Calculated properties

C6H4N2O5 (space group P212121, orthorhombic) / r2SCAN+rVV10 / formation energy per atom -0.3 eV atom⁻¹
CsMgMn2Cl8 (cesium magnesium manganese chloride) (space group P-3, trigonal) / r2SCAN+U+rVV10 / formation energy per atom -1.7 eV atom⁻¹